orthorhombic barium zinc fluoride (No. 63); MS-B86bl (remark: doubtful: it includes the strain energy of another functional's geometry); formation energy -2.92 eV/atom
rhombohedral BaB2SiO6 (No. 148); DFT (r2SCAN); formation energy -2.91 eV/atom
InGa4As4Sb (R3m); DFT (r2SCAN); formation energy -0.34 eV/atom
monoclinic Ti4GaSn (No. 12); PET-OMAD-S (machine-learned potential); formation energy -0.37 eV/atom
orthorhombic Li3Nb3FeOs2Sn3 (No. 44); hybrid DFT (HSE06); formation energy -0.26 eV/atom
tetragonal Sr2CaAu (No. 99); hybrid DFT (HSE06) (remark: doubtful: it includes the strain energy of another functional's geometry); formation energy -0.33 eV/atom
K2GaYO4 (P2/m); hybrid DFT (HSE06); formation energy -2.20 eV/atom
trigonal Ta3ZrW2C3 (No. 156); optB86b-vdW; formation energy -0.44 eV/atom
MoNi2Al (P63/mmc); DFT (r2SCAN); formation energy -0.18 eV/atom
W5NbAl2 (P-4m2); WC (remark: doubtful: it includes the strain energy of another functional's geometry); formation energy -0.13 eV/atom
tetragonal silver metaborate (No. 122); RPA@r²SCAN; formation energy -1.57 eV/atom
orthorhombic BaCu4Sb2 (No. 65); DFT (PBEsol); formation energy -0.25 eV/atom
rhombohedral ordered Mg0.5Cd0.5O (No. 160); DFT (LDA); formation energy -1.87 eV/atom
trigonal Ta2WV2C5 (No. 156); hybrid DFT (HSE06) (remark: doubtful: it includes the strain energy of another functional's geometry); formation energy -0.16 eV/atom
triclinic HfTeSe2S2 (No. 2); HSE06+D3(BJ); formation energy -0.83 eV/atom
tetragonal IrCuGa4 (No. 123); OFR2; formation energy -0.25 eV/atom
HgSnSeTe (P3m1); DFT (PBEsol); formation energy -0.14 eV/atom
InGa4AlSb6 (P3m1); SOGGA; formation energy -0.05 eV/atom
tetragonal TaNb2Au3 (No. 123); MACE-MPA-0 (machine-learned potential); formation energy -0.09 eV/atom
Mg2Zr3O8 (C2/m); hybrid DFT (HSE06); formation energy -3.19 eV/atom
ZrTaRu2 (Fm-3m); DFT (PBEsol); formation energy -0.45 eV/atom
monoclinic Ag2HgGeS3Se (No. 8); hybrid DFT (HSE06); formation energy -0.31 eV/atom
tetragonal ordered CuS0.5Te0.5 (No. 115); r²SCAN-L; formation energy -0.19 eV/atom
tetragonal InNiSn (No. 129); SCAN (remark: doubtful: it includes the strain energy of another functional's geometry); formation energy -0.13 eV/atom